crystal; system; method; result
the reactant complex of the gas-phase reaction Al(CH3CH(CH3)O)(CH3)2 + Si(NH2)4 → Al(NHSi(NH2)3)(CH3CH(CH3)O)(CH3) + CH4; "singlet; second reactant: a molecular model of an amino group; surface modeled: silicon nitride"; ωB97X-D3(BJ); "entropy change from the isolated reactants at 298 K and 1 bar -203.0 J/(mol K); Hirshfeld charge of the first reactant fragment -0.26 e"
reactant complex of the gas-phase abstraction Ru(cymene)(chd) + OH → Ru(cyclo[C(C(CH3)2)CHCHC(CH3)CHCH])(chd) + H2O; "doublet; chd: 1,3-cyclohexadiene, cymene: p-cymene"; ωB97X-D3(BJ); "entropy change from the isolated reactants at 298 K and 1 bar -118.7 J/(mol K); additional inter-reactant Ru–O bond distance 1.96 Å; MBO of the extra Ru–O bond between the two reactants 0.81; Hirshfeld charge of the first reactant fragment 0.31 e; total spin population on the atoms of the first reactant 0.97"
product complex of the gas-phase silylation Rh(CH2CHCHCH2)Cp + SiH4 → Rh(CH2CHCHCH2)(SiH3) + CpH; singlet; ωB97X-D3(BJ); "entropy change from the isolated reactants at 298 K and 1 bar -163.9 J/(mol K); Hirshfeld charge of the first reactant fragment 0.15 e"
ligand-transfer intermediate in the gas-phase reaction TaF5 + AlI3 → TaF4I + AlFI2; singlet, with both the old and the new bonds; ωB97X-D3(BJ); "entropy change from the isolated reactants at 298 K and 1 bar -169.3 J/(mol K); Hirshfeld charge of the first reactant fragment -0.05 e"
the reactant complex of the gas-phase reaction Ru(C2H5)Cp(CO)2 + Si(OH)4 → Ru(OSi(OH)3)(C2H5)(CO)2 + CpH; "singlet; second reactant: a molecular model of a silanol, in a model with no Si-H; surface modeled: silica"; ωB97X-D3(BJ); "entropy change from the isolated reactants at 298 K and 1 bar -169.1 J/(mol K); Hirshfeld charge of the first reactant fragment 0.06 e"
the product complex of the gas-phase protolysis Ir(EtCp)(chd) + HI → Ir(chd)I + EtCpH; "singlet; EtCpH: 1-ethylcyclopentadiene, chd: 1,3-cyclohexadiene"; ωB97X-D3(BJ); "entropy change from the isolated reactants at 298 K and 1 bar -164.7 J/(mol K); Hirshfeld charge of the first reactant fragment 0.19 e"
the reactant complex of the gas-phase ligand exchange MoI4 + SiH2Cl2 → MoClI3 + SiH2ClI; triplet; ωB97X-D3(BJ); "entropy change from the isolated reactants at 298 K and 1 bar -136.2 J/(mol K); Hirshfeld charge of the first reactant fragment 0.02 e; total spin population on the atoms of the first reactant 2.00"
post-reaction complex in the gas-phase reaction of MoF6 with SiH(NH2)3 to give MoHF5 and SiF(NH2)3; "singlet; second reactant: a molecular model of a hydride on nitride; surface modeled: silicon nitride"; ωB97X-D3(BJ); "entropy change from the isolated reactants at 298 K and 1 bar -167.3 J/(mol K); additional inter-reactant Mo–N bond distance 2.27 Å; MBO of the extra Mo–N bond between the two reactants 0.54; Hirshfeld charge of the first reactant fragment -0.41 e"